hcp Pd (P63/mmc)
functional: PET-OMAD-S (machine-learned potential)
lowest optical-branch frequency at the BZ center (negative for an imaginary mode): 76.04 1/cm